DFT results

r2SCAN+U run on orthorhombic CrMg₁₄MnO₁₆ (Pmmm, No. 47) finished: bulk over shear modulus = 1.41, longitudinal sound speed = 9.18 km/s, transverse sound speed = 5.54 km/s, mean sound speed = 6.13 km/s, Debye temperature = 861 K, minimum lattice thermal conductivity = 2.5 W/(m K)
r2SCAN meta-GGA run on Nb5Mo4 (I4/mmm) (remark: metallic, and in good metals electrons carry most of the heat) finished: bulk over shear modulus = 2.71, longitudinal sound speed = 5.90 km/s, transverse sound speed = 2.93 km/s, mean sound speed = 3.29 km/s, Debye temperature = 382 K, minimum lattice thermal conductivity = 1.0 W/(m K)